We ran DFT (r2SCAN) on Sr3HfFeRuO9 in P3m1 (remark: doubtful) and found that its V/N is 12.1 Å³/atom.
We ran DFT (PBEsol) on Zn2OSe in P4/nmm and found that its V/N is 14.6 Å³/atom.
When SrCaTi4O10 in P1 (-3% biaxial strain in the (100) plane) is calculated with PET-MAD-S 1.6 (machine-learned potential), the V/N is 12.5 Å³/atom.
When SrFe2ZrO6 in P4/mmm is calculated with DFT (PBEsol), the V/N is 10.2 Å³/atom.